{"compound": "barium lanthanum manganese oxide (Ba₂La₂MnO₆)", "space_group": "I4/mmm, no. 139", "system": "-0.5% axial strain in the [110] direction", "method": "MACE-MPA-0 (machine-learned potential)", "V/N [Å³/atom]": 17.5}
{"compound": "CuPt intermetallic", "space_group": "P4/mmm, no. 123", "method": "DFT-PBE", "V/N [Å³/atom]": 13.8}